DFT results

At the DFT-r2SCAN level, ZnNi₄La₂As₃ in P4̄m2 shows a second-order elastic constant C11 of 206 GPa, a second-order elastic constant C12 of 61.6 GPa, a second-order elastic constant C13 of 100 GPa, a second-order elastic constant C33 of 172 GPa, a second-order elastic constant C44 of 63.7 GPa and a second-order elastic constant C66 of 41.3 GPa.
At the DFT-r2SCAN level, Sc2Ni3Cu4 in Fmmm (remark: elastically unstable) shows a second-order elastic constant C11 of 253 GPa, a second-order elastic constant C12 of 105 GPa, a second-order elastic constant C13 of 69.9 GPa, a second-order elastic constant C22 of 244 GPa, a second-order elastic constant C23 of 95.9 GPa and a second-order elastic constant C33 of 265 GPa.
At the DFT-r2SCAN level, La2AgSi3 in Fmmm shows a second-order elastic constant C44 of 58.4 GPa, a second-order elastic constant C55 of 68.0 GPa and a second-order elastic constant C66 of 57.0 GPa.
According to DFT-r2SCAN, KNbO₈P₂ in P2₁/c has a second-order elastic constant C44 of 16.5 GPa, a second-order elastic constant C55 of 12.2 GPa, a second-order elastic constant C66 of 33.8 GPa, a second-order elastic constant C15 of 4.6 GPa, a second-order elastic constant C25 of -2.3 GPa and a second-order elastic constant C35 of -8.3 GPa.
At the DFT-r2SCAN level, Ga₂ZnIrSr in P4/mmm shows a second-order elastic constant C11 of 229 GPa, a second-order elastic constant C12 of 22.5 GPa, a second-order elastic constant C13 of 14.3 GPa, a second-order elastic constant C33 of 207 GPa, a second-order elastic constant C44 of 9.5 GPa and a second-order elastic constant C66 of 11.3 GPa.
At the DFT-r2SCAN level, RbEu(SeO4)2 in C2/m shows a second-order elastic constant C11 of 20.4 GPa, a second-order elastic constant C12 of 10.3 GPa, a second-order elastic constant C13 of 6.3 GPa, a second-order elastic constant C22 of 71.3 GPa, a second-order elastic constant C23 of 21.1 GPa and a second-order elastic constant C33 of 34.0 GPa.
At the r²SCAN+rVV10 level, C₂₈H₂₆Si₂ in P1̄ shows a second-order elastic constant C24 of 0.5 GPa, a second-order elastic constant C25 of 0.8 GPa, a second-order elastic constant C26 of -0.7 GPa, a second-order elastic constant C34 of 2.0 GPa, a second-order elastic constant C35 of 0.8 GPa and a second-order elastic constant C36 of 2.0 GPa.
At the r²SCAN+rVV10 level, C₁₄H₈N₂O₄ in Pc shows a second-order elastic constant C11 of 20.7 GPa, a second-order elastic constant C12 of 6.4 GPa, a second-order elastic constant C13 of 15.8 GPa, a second-order elastic constant C22 of 18.7 GPa, a second-order elastic constant C23 of 6.5 GPa and a second-order elastic constant C33 of 28.5 GPa.